Calculated properties

We ran r²SCAN on B1 Co4 P3 Pt20 in P4/mmm (remark: the magnetic order is undecided) and found that its maximum magnetic moment on an individual atom is 2.48 Bohr magnetons, its spontaneous magnetization is 0.00 T, its magnitude of the spin polarisation of the Fermi-level density of states is 0.00 % and its E(lowest non-FM order) − E(FM) is -2 meV per magnetic atom.
We ran r²SCAN on B2 Mn1 Mo4 Si1 in I4/mcm and found that its maximum magnetic moment on an individual atom is 2.62 Bohr magnetons, its spontaneous magnetization is 0.00 T, its magnitude of the spin polarisation of the Fermi-level density of states is 0.00 % and its E(lowest non-FM order) − E(FM) is -27 meV per magnetic atom.